{"compound": "Σ3 (112) symmetric tilt grain boundary about the [11̄0] axis in CsCl-type RuAl, with Sn substituting for Ru", "system": "1.15 at/nm² of solute", "method": "r2SCAN", "nearest-neighbor Sn-Ru distance (shortest) [Å]": 2.61, "nearest-neighbor Sn-Al distance (shortest) [Å]": 2.71, "Bader charge qB of the Sn impurity [e]": -0.29, "dilation normal to the GB plane relative to the clean GB [Å]": 0.05}
{"compound": "Sn at the Σ7 (213̄0)[0001] STGB in hcp Ru", "system": "substitutional at Ru site, 3.28 solute atoms/nm²", "method": "r2SCAN", "nearest-neighbor Sn-Ru distance (shortest) [Å]": 2.73, "Bader charge qB of the Sn impurity [e]": 0.60, "dilation normal to the GB plane relative to the clean GB [Å]": 0.16}